Task: estimate the HSE06 on r²SCAN geometries result for a Ga atom (neighbours O at 1.83, 1.84 and 1.88 Å; H at 1.65 Å; nearest metal In at 3.02 Å; 1.65 Å from the defect) at an O vacancy holding one H (charge +1; as H on metal; the missing O was bonded to 2 In, 1 Ga and 1 Zn; nearest metals Ga at 1.8 Å, In at 2.2 Å, In at 2.6 Å, Zn at 3.6 Å and Zn at 3.7 Å) in a-InGaZnO4 (low density, 5.53 g/cc) (remark: such values missed their lab check; a learned potential made the glass; includes a lasting rearrangement of the glass).
Answer: gallium-71 quadrupolar coupling C_Q 13.4 MHz and quadrupolar asymmetry parameter η_Q 0.76